First-principles data

formula & space group & functional & remark & mixing energy relative to YSc$_{2}$In$_{2}$N$_{5}$ and YSc$_{2}$Al$_{2}$N$_{5}$ in the Cm structure [meV per atom] \\
\hline
InAlSc$_{2}$YN$_{5}$ & Cm & PBEsol & doubtful: the cell and its end members may not have kept one structure & 16.91 \\